Mg3N2 in No. 206, Pt atom occupying a Mg lattice site (Pt_{Mg}), 1/24 substitution by EV93 => theoretical max. energy gap near EF 0.583 eV, theoretical energy separation between the highest filled and lowest empty states 0.583 eV; vs observed: undoped Mg3N2 (anti-bixbyite, Ia-3): band gap 2.8 eV
Y8S7 in No. 139, neutral S vacancy (V_{S}) (site 3 of 3), S-rich environment, 30 atoms per supercell by HSE06 hybrid DFT (remark: doubtful: it includes the strain energy of another functional's geometry) => defect formation energy 4.30 eV
(100)-oriented VMo4 surface in No. 12, 18.9 Å thick film by HISS => theoretical electronic band gap 0.00 eV
(10-10)-oriented Pb2CdSe3 surface in No. 164, 3.6 Å thick film by mBEEF => EA 3.93 eV
Hg3STe2 in No. 36 by Stillinger-Weber (force field) => volume per atom 30.5 A^3/atom
pyrite-type MgSe2, I atom occupying a Se lattice site (I_{Se}), 1/16 substitution by DFT-LDA => cell spin magnetic moment 1 Bohr magnetons, maximum spin magnetic moment on a single atom 0.526 Bohr magnetons
Ba4AuAg2 in C2/m, (010) surface, 12.0 Å film by r²SCAN+SOC (remark: doubtful: it includes the strain energy of another functional's geometry) => γ_surf 0.48 J/m²
Ti2Ru6C in No. 225 by MACE-MPA-0 (machine-learned potential) => Hill-averaged Poisson ratio 0.364, longitudinal acoustic velocity (polycrystalline average) 6.099 km s⁻¹, transverse sound velocity vt of the polycrystalline aggregate 2.822 km s⁻¹, elastic-constant Debye temperature TD 397.1 K
AgGaP2S6 in C2 by rVV10 (remark: without LO-TO splitting) => highest phonon wavenumber at q = 0 (without LO–TO splitting) 513 1/cm
(010)-oriented BaI4 surface in No. 2, 15.7 Å thick film by PET-OMAD-S (machine-learned potential) => γ_surf 0.17 J/m²
Mo3S3SeTe2 in No. 8, freestanding sheet, 2 monolayers by r²SCAN+D3(BJ) (remark: doubtful) => EA 3.57 eV
Y3CuAl3 in No. 2, neutral antisite Cu on the Al sublattice (Cu_{Al}) (next to 3 Cu), supercell size: 28 atoms by DFT (PBEsol) => density of states within about 0.4 eV of the Fermi energy 0.901 states/eV per atom